When Ba6Bi3P (P21/c) is calculated with r2SCAN+rVV10, the barium 5p occupation number per atom is 6.0, the occupied Ba 5p band center relative to the valence band maximum is -13.39 eV, the bismuth 6s occupation number per atom is 1.8, the occupied Bi 6s band center relative to the valence band maximum is -9.21 eV, the bismuth 6p occupation number per atom is 4.9 and the occupied Bi 6p band center relative to the valence band maximum is -0.68 eV. We ran r2SCAN meta-GGA on K2CaMgF6 (P4/mmm) and found that its V_zz(K) is -0.95 ×10²¹ V/m², its η of the EFG at K is 0.78, its modulus of the potassium nuclear quadrupole coupling e²Qq/h is 1.38 MHz, its highest NQR transition frequency for K is 0.759 MHz, its V_zz(Ca) is -2.06 ×10²¹ V/m² and its η of the EFG at Ca is 0.00. We ran r2SCAN meta-GGA on Mg1 Sr2 Zn7 (P-4m2) and found that its plasma frequency is 5.68 eV, its r.m.s. Fermi speed is 7.15 ×10⁵ m/s, its interconnect figure of merit ρλ is 11.4 ×10⁻¹⁶ Ω m², its smallest principal plasma frequency is 4.83 eV, its max. plasma freq. is 6.06 eV and its ρλ product along the best axis is 9.63 ×10⁻¹⁶ Ω m². We ran r2SCAN meta-GGA on C2 Ge2 Nb1 Ta3 (P3m1) and found that its formation enthalpy is -0.55 eV per atom. We ran r2SCAN meta-GGA on Ga1 Nb14 Rh1 (Cmmm) and found that its width of the photon-energy range with hyperbolic dispersion is 0.00 eV and its average imaginary part of the interband relative permittivity (800–2500 nm) is 68. When Ce1 N3 Tb2 (P-3m1) is calculated with r2SCAN meta-GGA, the formation enthalpy is -1.86 eV per atom. We ran r2SCAN meta-GGA on PdPt2Cu (R-3m) and found that its CIE L* is 87, its CIELAB red-green coordinate a* is 1, its CIELAB b* is 5 and its chroma C* is 5. We ran r2SCAN+rVV10 on La2 O1 Y1 Zr1 (P4/mmm) and found that its average imaginary part of the interband relative permittivity (800–2500 nm) is 47. When Ca1 Co1 Cr1 P2 (I-4m2) is calculated with r2SCAN meta-GGA, the D(E_F) is 0.43 per eV per atom. When MoPt9Cu2 (P4/mmm) is calculated with r2SCAN meta-GGA, the bulk modulus is 258 GPa. We ran r2SCAN meta-GGA on LiIrF6 (R-3) and found that its shear elastic modulus is 17.2 GPa, its E-modulus is 40.6 GPa, its Poisson ratio is 0.18, its ρ_calc is 5.29 g/cm^3, its inverse volume compressibility is 19.5 GPa and its A_U is 0.98. We ran r2SCAN+U on As4 Fe3 O16 Zn3 (P2_1/c) and found that its distance between the nearest arsenic and oxygen atoms is 1.66 angstrom, its distance between the nearest zinc and oxygen atoms is 1.88 angstrom and its distance between the nearest iron and oxygen atoms is 2.01 angstrom.